DFT results

ZnS (110)–Zr interface by r²SCAN with HSE06 band edges (remark: this method failed a lab check: a barrier's change between two contacts on one III–V crystal; this method failed a lab check: a barrier's change between two nitrides or other such compounds on Si or Ge) → electron barrier 0.867 eV, hole barrier 2.49 eV
InAs0.9375P0.0625/In0.625Ga0.375As0.5P0.5 on InP(001) by HSE06 + SOC → electron barrier from the first layer into the second 0.320 eV, hole barrier from the first layer into the second 0.272 eV, calculated first layer's gap 0.388 eV, calculated second layer's gap 0.980 eV